r2SCAN meta-GGA run on RbZnPuF6 (space group Imma, #74) finished: mean atomic volume = 16.3 Å³ per atom
r2SCAN meta-GGA run on Ti3Rh4Al8 (space group Fm-3m, #225) finished: mean atomic volume = 14.7 Å³ per atom
r2SCAN meta-GGA run on Hf3Mn4Ge4 (space group Immm, #71) finished: mean atomic volume = 16.2 Å³ per atom
r2SCAN meta-GGA run on LiLaCe2N4 (space group Cmcm, #63) finished: mean atomic volume = 14.9 Å³ per atom
r2SCAN meta-GGA run on Ca2Ir4GaP3 (space group P-4m2, #115) finished: mean atomic volume = 16.4 Å³ per atom
r²SCAN+rVV10 run on RbBBr3 (space group Pnnm) finished: mean atomic volume = 28.3 Å³ per atom
r²SCAN+rVV10 run on KBeCl3 (space group C2/m) finished: mean atomic volume = 23.4 Å³ per atom
r2SCAN meta-GGA run on LaRhPdSn (space group P-3m1, #164) finished: mean atomic volume = 21.7 Å³ per atom